DFT results

Task: estimate the PBE0-D3(BJ)/SMD//B3LYP-D4 with no outer waters result for the aqueous equilibrium [Rh(H2O)6]³⁺ + NO3⁻ ⇌ [Rh(NO3)(H2O)5]²⁺ + H2O (ligand, in any protonation state: nitrate) (remark: the same calculation in ωB97M-V/SMD missed its lab check; the method's mean absolute error on like measurements is 10.0 log units).
Answer: log K for binding at 25 °C 6.8